- the aqueous cleavage of the Si-N bond of SiF3-NHSi(CH3)3 (a cluster model of SiCN) by water, 3 further explicit waters, in pure water, associative path: ωB97M-V/C-PCM//B3LYP-D4 (remark: this method missed its lab check; rough, as its top isn't a saddle; ωB97M-V's Si-N barriers are far below those from measured etch rates) Gibbs energy barrier at 25 °C (largest rise from the reactants or any minimum reached first) 37.2 kJ/mol, log10 of the Eyring rate per bond in s⁻¹ (25 °C, in pure water) 6.3
- Ge–O bond cleavage in Ge(OH)3-OGe(OH)3 (a cluster model of GeO2) by OH⁻ in aqueous solution, 2 extra explicit H2O, [etchant] = 1 M, associative pathway: PBE0-D3(BJ)/SMD//B3LYP-D4 (remark: this method missed its lab check) Gibbs energy barrier at 25 °C (largest rise from the reactants or any minimum reached first) 31.2 kJ/mol, log10 of the Eyring rate per bond in s⁻¹ (25 °C, 1 mol/L of etchant) 7.3